Calculated properties

Al2GaP2As (P3m1), pressurized to 0.5 GPa
functional: PBE0-1/3
theoretical E_g: 3.27 eV

In2TlCsI4 (P2/m), -1% [010] uniaxial strain
functional: HSE06
theoretical E_g: 2.64 eV